| Compound | System | Theory | Remark | Offset ΔQ of the potential energy curve minima for charge states +5 and +4 [amu^½ Å] | Maximum atomic displacement between charge states +5 and +4 [Å] |
|---|---|---|---|---|---|
| monoclinic zirconium(IV) oxide | point defect Te(O), 4-fold Zr-coordinated O site, mean distance 2.21 Å, total magnetic moment 1 μB for q = +5 and 0 μB for q = +4, metastable configuration for q = +5 | DD-r²SCAN | it has rearranged away from the named sites; one charge is never the lowest (negative U); an unsure charge correction | 3.23 | 0.21 |